DFT results

Compound & Symmetry & Case & Functional & Remark & On-site force constant of Fe (softest direction) [eV/Å²] & On-site force constant of Fe (intermediate direction) [eV/Å²] & On-site force constant of Fe (stiffest direction) [eV/Å²] \\
\hline
c-indium(III) oxide & - & iron dopant on an indium site, In site with S$_{6}$ symmetry, neutral charge state, 5 unpaired electrons & PBEsol & - & 6.2 & 10.6 & 10.6 \\
monoclinic hafnia & P2$_{1}$/c & iron interstitial, +3 charge state with 3 unpaired e⁻ & r²SCAN & - & 9.5 & 36.6 & 39.0 \\
silicon & - & substitutional iron dopant, -1 charge state with 1 unpaired e⁻ & PBEsol & rough, as its electronic state depends on the k-points & 14.2 & 14.2 & 17.6 \\